First-principles data

compound & system & theory & remark & result \\
\hline
a-SiO2 with a surface OH coverage of 4.1 per nm² & tetrakis(dimethylamido)molybdenum adsorbed on a full inhibitor layer of bis(dimethylamino)dimethylsilane (bound by SiMe2(NMe2)2 + H* → SiC4H12N* + C2H7N; 2.1 per nm²), less one molecule per cell,, slab cell with a surface area of 1.45 nm² & rev-vdW-DF2//r²SCAN+rVV10 & not checked against measurements; one patch of a glass that a learned potential made; the reference layer relaxed to a lower form; the slab has a lower form & non-dissociative adsorption energy (negative if bound) -0.66 eV \\
amorphous HfO2 with 6.7 OH·nm⁻² following the surface reaction O-H* + Ru(cymene)(chd) → O-Ru(cymene)(chd·H)* & reaction Ru(cymene)(chd·H)* + H2 → RuH(cymene)* + chd·H2, slab cell with a surface area of 1.19 nm² & optB88-vdW//r²SCAN+rVV10 & not checked against measurements; a lower path may exist; an unconfirmed saddle; one patch of a glass that a learned potential made & activation energy from the adsorbed state 1.25 eV; ETS relative to the separated reactants 1.09 eV \\
clean W(110) & pentakis(dimethylamido)tantalum adsorbed on a full inhibitor layer of aniline (bound by aniline → C6H6N* + ½ H2; 2.7 per nm²), less one molecule per cell,, slab cell with a surface area of 1.48 nm² & transition-state theory on optB88-vdW//r²SCAN+rVV10 & not checked against measurements; with estimated vibrations & Arrhenius desorption activation energy of the intact molecule at 250 °C 1.13 eV; log10 of the molecular desorption rate constant in s⁻¹ at 150 °C 6.2; log10 of the molecular desorption rate constant in s⁻¹ at 250 °C 8.8; log10 of the molecular desorption rate constant in s⁻¹ at 350 °C 10.5 \\
bare Ru(0001) & reaction RuO4 → RuO3* + O* at a full inhibitor layer of diethyl sulfide (bound by Et2S → C2H5S* + C2H5*; 2.5 per nm²), less one molecule per cell,, 1.57 nm² cell, gas at 10 Pa & transition-state theory on rev-vdW-DF2//r²SCAN+rVV10 & not checked against measurements; a structure isn't fully relaxed; from a constrained structure, not a true saddle; the inhibitors move aside, over an unknown barrier; the product can fall back, so it assumes a further step that takes 1 s; with estimated vibrations & log₁₀ of the net reaction rate per surface site (s⁻¹) at 150 °C, side reactions ignored 1.6; log₁₀ of the net reaction rate per surface site (s⁻¹) at 250 °C, side reactions ignored 1.4; log₁₀ of the net reaction rate per surface site (s⁻¹) at 350 °C, side reactions ignored 1.3 \\
clean Mo(110) & reaction C2H5O* → C2H5* + O* at a full inhibitor layer of ethanol (bound by EtOH → C2H5O* + ½ H2; 5.9 per nm²), slab cell with a surface area of 1.54 nm² & RPBE//r²SCAN+rVV10 & r2SCAN+rVV10 missed its lab check on layers' densities and losses; the products may lie far above their lowest places; the reference surface relaxed to a lower form & energy change of reaction, with the products still adsorbed -0.25 eV \\
clean TiN(100) surface & reaction [C2H5S]* + Mo(CO)6 → [C2H5S]Mo(CO)5* + CO at a full inhibitor layer of ethanethiol (bound by EtSH → C2H5S* + ½ H2; 5.0 per nm²), less one molecule per cell,, slab cell with a surface area of 1.78 nm² & r²SCAN+rVV10 & - & partial charge of the reacting S atom at the transition state from Bader analysis -0.54 e; partial charge of the reacting Mo atom at the transition state from Bader analysis 1.44 e; partial charge of the reacting C atom at the transition state from Bader analysis 1.09 e \\
bare Cu(111) & reaction Co(CO)3(NO) → Co(CO)3* + NO* at a full inhibitor layer of butanethiol (bound by BuSH → C4H9S* + ½ H2; 6.1 per nm²), 1.48 nm² cell, gas at 10 Pa & transition-state theory on rev-vdW-DF2//r²SCAN+rVV10 & not checked against measurements; from a constrained structure, not a true saddle; the final products' energy is unknown; the inhibitors move aside, over an unknown barrier; with estimated vibrations & log₁₀ of the net reaction rate per surface site (s⁻¹) at 150 °C, side reactions ignored -39.9; log₁₀ of the net reaction rate per surface site (s⁻¹) at 250 °C, side reactions ignored -32.4; log₁₀ of the net reaction rate per surface site (s⁻¹) at 350 °C, side reactions ignored -27.2 \\
clean Ir(111) & reaction MoCl5 → MoCl4* + Cl* at a full inhibitor layer of (dimethylamino)trimethylsilane (bound by SiMe3(NMe2) → SiC5H14N* + ½ H2; 1.9 per nm²), less one molecule per cell,, 10 Pa gas pressure, 1.59 nm² cell & transition-state theory on r²SCAN+rVV10 & not checked against measurements; the product can fall back, so it assumes a further step that takes 1 s; with estimated vibrations & log₁₀ of the net reaction rate per surface site (s⁻¹) at 250 °C, side reactions ignored 1.8; log₁₀ of the net reaction rate per surface site (s⁻¹) at 400 °C, side reactions ignored 1.6; log₁₀ of the net reaction rate per surface site (s⁻¹) at 550 °C, side reactions ignored 1.5 \\
β-Si3N4(0001) with 6.0 Cl and 6.0 NH per nm² & reaction Ru(tmm)(CO)3 → Ru(tmm)(CO)2* + CO (Ru(tmm)(CO)3 = tricarbonyl(trimethylenemethane)ruthenium), 1.50 nm² cell & HSE06-D3(BJ)//r²SCAN+rVV10 & not checked against measurements & reaction energy with the products still adsorbed, referenced to the separated reactants 1.10 eV; overall reaction energy, separated reactants to separated products 1.20 eV; energy of desorption of the volatile product 0.10 eV \\
Si0.5Ge0.5(100) with Si–Ge dimers each carrying OH on the Si and H on the Ge, the OH alternating sides along the row & reaction O-H* + MoO2Cl2 → O-MoO2Cl* + HCl, slab cell with a surface area of 1.22 nm² & optB88-vdW//r²SCAN+rVV10 & r2SCAN+rVV10 missed its lab check on barriers; a lower, reacted state exists; one random arrangement of the alloy & activation energy from the adsorbed state 0.63 eV \\
a-Al2O3 with a surface OH coverage of 7.2 per nm² & reaction O-H* + SiHCl3 → O-SiHCl2* + HCl, 10 Pa gas pressure, 1.11 nm² cell & transition-state theory on rev-vdW-DF2//r²SCAN+rVV10 & this method missed its lab check on sticking probabilities; a lower path may exist; an adduct forms first, over the path's highest saddle; includes a surface proton's move; one patch of a glass that a learned potential made; other bonds change too; the slab has a lower form & log k (base 10, k in s⁻¹) for the surface reaction from the adsorbed state at 250 °C 11.4 \\
bare cubic TaN(100), distorted & reaction C4H12NSi* → CH3* + C3H9NSi* at a full inhibitor layer of bis(dimethylamino)dimethylsilane (bound by SiMe2(NMe2)2 → SiC4H12N* + C2H6N*; 1.3 per nm²), slab cell with a surface area of 1.54 nm² & r²SCAN+rVV10 & a structure isn't fully relaxed; the ideal slab's distortion is peculiar to this cell & dTS(Si–C) of the bond cleaved in the reaction 2.29 angstrom; lower bound on the imaginary frequency of the transition state 263 cm-1; ZPE contribution to the barrier height -0.06 eV \\
OH-terminated a-WO3 (4.1 OH/nm²) as a model for tungsten native oxide & reaction C6H11* + H2 → C6H12 + H* at a full inhibitor layer of 3-hexyne (bound by hexyne + H* → C6H11*; 2.7 per nm²), slab cell with a surface area of 1.46 nm² & rev-vdW-DF2//r²SCAN+rVV10 & r2SCAN+rVV10 missed its lab check on layers' densities and losses; an approximate top, which may be no true saddle; one patch of a glass that a learned potential made & activation energy from the adsorbed state 2.69 eV; ETS relative to the separated reactants 2.66 eV \\
clean Cu(111) compared with amorphous Ta2O5 with an OH density of 4.7 nm⁻² & initial uptake of (cyclopentadienyl)trimethoxohafnium with no inhibitor, precursor pressure of 10 Pa & transition-state theory on optB88-vdW//r²SCAN+rVV10 (no better than guessing on published processes) & r2SCAN+rVV10 missed its lab check on sticking probabilities; first steps on ideal surfaces, not a film's selectivity; one patch of a glass that a learned potential made; the limits are for a further step that takes 1 s or no time; the slab has a lower form; this approach missed its lab check on selectivity & lower limit of log10 of the uptake-rate ratio Cu(111)/Ta2O5 at 150 °C -5.4; lower limit of log10 of the uptake-rate ratio Cu(111)/Ta2O5 at 350 °C -7.3 \\